First-principles data

InNbPt2 in P4/mmm, no. 123 by HSE (remark: doubtful) -> mean Fermi velocity 5.956 10⁵ m/s
Cu2SnSb in P-6m2, on the lattice of Ni2SnSb by r²SCAN (remark: doubtful) -> mean Fermi velocity 9.499 10⁵ m/s
FeIr2Ge in Fm-3m by GGA-PBEsol -> mean Fermi velocity 2.010 10⁵ m/s, spin polarisation near the Fermi level -65.12 %, largest spin moment on one atom 2.788 μB
BiTe in Fm-3m by DFT-LDA -> mean Fermi velocity 12.34 10⁵ m/s
CaIn2Sb in P4/mmm, no. 123 by r²SCAN+SOC (remark: doubtful) -> mean Fermi velocity 7.935 10⁵ m/s
HfZr2Cu in P4/mmm, no. 123 by MS-PBEl (remark: doubtful) -> mean Fermi velocity 2.927 10⁵ m/s
alpha-NiS in P63/mmc, no. 194, -0.75% biaxial strain in the (0001) plane by GGA-PBEsol (remark: doubtful) -> mean Fermi velocity 3.662 10⁵ m/s
rock-salt PuSb by GGA-PBEsol -> mean Fermi velocity 0.679 10⁵ m/s, spin polarisation near the Fermi level 97.27 %, largest spin moment on one atom 4.842 μB, energy relative to the Pm-3m structure -7.34 meV/atom; vs experiment: ordered moment 0.63 μB (for Pu)
Ti3Sn in Pm-3m, no. 221, +1.12% shear strain between [110] and [001] by DFT-LDA (remark: doubtful) -> mean Fermi velocity 1.993 10⁵ m/s
MnNi2Li in Fm-3m, no. 225 by r²SCAN -> mean Fermi velocity 4.567 10⁵ m/s, spin polarisation near the Fermi level -11.51 %, shear modulus (Hill average) 56.55 GPa, Young's modulus (Hill average) 145.8 GPa, elastic constant C11 155.7 GPa, elastic constant C12 95.24 GPa
LuBi in Pm-3m, no. 221 by rMS-RPBEl (remark: doubtful) -> mean Fermi velocity 4.978 10⁵ m/s
L12 VRh3, +1.6% biaxial strain in the (001) plane by DFT-LDA -> mean Fermi velocity 4.637 10⁵ m/s
MgSc2Fe in P4/mmm, no. 123, +1% biaxial strain in the (001) plane by TM (remark: doubtful) -> mean Fermi velocity 3.172 10⁵ m/s
B19 WIr in Pmma, no. 51, +1.2% uniaxial strain along [001] by HSE (remark: doubtful) -> mean Fermi velocity 6.392 10⁵ m/s
TiRh in P4/mmm, -3% uniaxial strain along [001] by rSCAN -> mean Fermi velocity 3.414 10⁵ m/s
Mo2GaC in P-6m2, no. 187, +2.25% shear strain between [1-100] and [11-20] by AM05 -> mean Fermi velocity 3.654 10⁵ m/s
Nb3Al in P4/mmm, no. 123, +4.5% shear strain between [110] and [001] by r²SCAN (remark: doubtful) -> mean Fermi velocity 3.515 10⁵ m/s
MgSc2Rh in P4/mmm by GGA-PBEsol (remark: doubtful) -> mean Fermi velocity 2.972 10⁵ m/s
L12 PtCo3 by TM (remark: doubtful) -> mean Fermi velocity 3.090 10⁵ m/s
HfSe in P63/mmc, no. 194 by SOGGA (remark: doubtful) -> mean Fermi velocity 4.667 10⁵ m/s
WMo in Fd-3m, no. 227 by OFR2 (remark: doubtful) -> mean Fermi velocity 4.796 10⁵ m/s
In2AsP in P4/mmm, no. 123, +1.5% shear strain between [001] and [110] by DFT-LDA (remark: doubtful) -> mean Fermi velocity 6.684 10⁵ m/s
L12 Ni3Sn in Pm-3m by optB88-vdW -> mean Fermi velocity 1.401 10⁵ m/s
Ba2RhAu in R3m by DFT-LDA (remark: doubtful) -> mean Fermi velocity 1.974 10⁵ m/s